Calculated properties

1. Ba2LaRuO6 [R-3]: LDA (remark: doubtful: it includes the strain energy of another functional's geometry) heat of formation -2.8 eV atom⁻¹